{"formula": "fcc Au (111)/hexagonal Na3As (0001) interface", "xc": "r²SCAN+rVV10", "remark": "this method failed a lab check: work of separation", "separation work [J m-2]": 0.890}
{"formula": "tetragonal Sn (110)/hexagonal Pm (0001) interface", "xc": "r²SCAN+rVV10", "separation work [J m-2]": 2.71, "shortest interatomic distance across the interface [Å]": 3.08, "work function difference (Sn minus Pm) [eV]": 1.22}
{"formula": "hexagonal K3Sb (10-10)/tetragonal CuInS2 (101) interface", "xc": "r²SCAN+rVV10", "separation work [J m-2]": 0.893, "shortest interatomic distance across the interface [Å]": 2.82, "interface dipole [eV]": -2.94}
{"formula": "rhombohedral Sb (0001)/cubic RuAl (110) interface", "xc": "r²SCAN+rVV10", "separation work [J m-2]": 1.79, "shortest interatomic distance across the interface [Å]": 2.57, "work function difference (Sb minus RuAl) [eV]": -0.684}
{"formula": "Fm-3m TbTe(100) on Fm-3m MnO(100)", "xc": "r²SCAN+rVV10", "remark": "this method failed a lab check: work of separation", "separation work [J m-2]": 0.941}
{"formula": "hexagonal Ru (10-11)/hexagonal AlN (11-20) interface", "xc": "r²SCAN+rVV10", "remark": "this method failed a lab check: work of separation", "separation work [J m-2]": 2.75}
{"formula": "F-43m BeTe(110) on P21/m TiS3(001)", "xc": "r²SCAN+rVV10", "separation work [J m-2]": 0.222, "shortest interatomic distance across the interface [Å]": 3.60, "interface dipole [eV]": -0.0749}
{"formula": "rhombohedral MoB2 (10-14)/fcc Cu (111) interface, fit 2", "xc": "r²SCAN+rVV10", "separation work [J m-2]": 3.20, "shortest interatomic distance across the interface [Å]": 2.05, "work function difference (MoB2 minus Cu) [eV]": -0.0569}